Q: What does HSE06 give for palladous chloride in Cm?
A: The calculated E_gap is 1.20 eV.

Task: estimate the HSEsol result for Cs2NaAuBr6 in I4/mmm.
Answer: calculated Eg (direct) 1.74 eV and mass per unit volume 4.63 g/cm3

Q: What does r2SCAN+rVV10 give for Ni(NH3)2Br2 in C2/m?
A: The formation energy is -0.56 eV/atom.

Q: What does r2SCAN+rVV10 give for Ba2Ca(BO3)2 in C2/m?
A: The G is 38 GPa and the elastic modulus is 100 GPa.

Task: estimate the r2SCAN result for CoSiSb in Pmn2_1 (remark: the magnetic order is undecided).
Answer: net magnetization 0.12 μB per atom

Q: What does r2SCAN give for CaEu4Br4F6 in I4/mmm (remark: the magnetic order is undecided)?
A: The maximum on-site magnetic moment is 6.77 μ_B, the magnetization is 1.09 T and the lowest energy among non-FM spin configurations, referenced to FM is 0.0 meV per magnetic atom.

Task: estimate the r2SCAN result for PdTa2S6 in C2/m.
Answer: mass per unit volume 5.92 g/cm3, energy above the lowest-energy combination of other phases -29 meV/atom and atomization energy per atom 5.17 eV/atom

Task: estimate the HSE06 result for vacancy-ordered double perovskite rubidium hexabromopalladate(IV).
Answer: calculated E_gap 1.25 eV

Task: estimate the r2SCAN result for Ir2As in Fm-3m.
Answer: net magnetization 0.00 μB per atom

Q: What does r2SCAN give for Li4WO5 in I4?
A: The mass per unit volume is 5.48 g/cm3, the energy above the lowest-energy combination of other phases is 30 meV/atom and the atomization energy per atom is 5.21 eV/atom.

Q: What does r2SCAN give for Na2CdGeO4 in Pmn21?
A: The average volume per atom is 14.4 A^3/atom.

Q: What does r2SCAN give for MgBeI4 in I4_1/a?
A: The average volume per atom is 38.0 A^3/atom.

Q: What does r2SCAN give for NaAg2F6 in P1?
A: The average volume per atom is 15.4 A^3/atom.

Task: estimate the rev-vdW-DF2 result for GeH3Cl in Cmc21.
Answer: net magnetization 0.00 μB per atom

Task: estimate the PBE result for bilayer Ruddlesden-Popper Sr3Mo2O7.
Answer: formation energy -2.44 eV/atom

Q: What does PBE give for Ta2Ni in I4/mmm?
A: The net magnetization is 0.00 μB per atom.

Task: estimate the r2SCAN+rVV10 result for NaLiBe2N2 in P-1.
Answer: mass per unit volume 2.19 g/cm3, energy above the lowest-energy combination of other phases 14 meV/atom and atomization energy per atom 4.24 eV/atom

As measured, V2O3 (R-3c) has a formation enthalpy of -1219 kJ/mol, or -2.527 eV/atom (298 K).
Q: What does PBE give for V2O3 in I41/amd?
A: The formation energy is -1.78 eV/atom.

Q: What does r2SCAN give for BePO2F3 in I2_12_12_1?
A: The mass per unit volume is 1.87 g/cm3, the energy above the lowest-energy combination of other phases is -26 meV/atom and the atomization energy per atom is 5.12 eV/atom.

Task: estimate the r2SCAN result for Y2MgCo2 in P4/mbm.
Answer: maximum on-site magnetic moment 1.51 μ_B, magnetization 0.00 T, absolute DOS spin polarization at EF 0.0 % and lowest energy among non-FM spin configurations, referenced to FM -12.6 meV per magnetic atom

Task: estimate the r2SCAN+U result for Li3Fe3SbO8 in C2/m.
Answer: maximum on-site magnetic moment 4.01 μ_B, magnetization 0.00 T and lowest energy among non-FM spin configurations, referenced to FM -2 meV per magnetic atom

Task: estimate the r2SCAN result for TaMnFe4 in F-43m.
Answer: net magnetization 1.98 μB per atom

Task: estimate the r2SCAN result for KCdI3 in Pnma.
Answer: calculated E_gap 1.79 eV

Task: estimate the r2SCAN+U result for Li2MnCl4 in Imma.
Answer: formation energy -1.88 eV/atom

Task: estimate the the free ion's multiplets result for EuTeS3 in R3c.
Answer: effective magnetic moment of the free f ion at 300 K 7.9 μ_B

Task: estimate the r2SCAN result for LaTiOsO6 in P42/m.
Answer: formation energy -2.60 eV/atom

Q: What does r2SCAN+rVV10 give for La2Ru2Cl in P-6m2 (remark: the magnetic order is undecided)?
A: The net magnetization is 0.26 μB per atom.

Q: What does r2SCAN+rVV10 give for CuZn4As3 in Cm?
A: The calculated E_gap is 0.00 eV.

Task: estimate the r2SCAN result for LiReO3 in Pnma.
Answer: average volume per atom 10.0 A^3/atom

Task: estimate the r2SCAN result for K3Fe2S4 in P21/m.
Answer: maximum on-site magnetic moment 3.39 μ_B, magnetization 0.00 T and lowest energy among non-FM spin configurations, referenced to FM -160 meV per magnetic atom

Task: estimate the r2SCAN+rVV10 result for NaTl2O2F3 in R-3m.
Answer: formation energy -1.68 eV/atom

Q: What does r2SCAN0 give for Fr2KYCl6 in I4/m?
A: The formation energy is -2.51 eV/atom.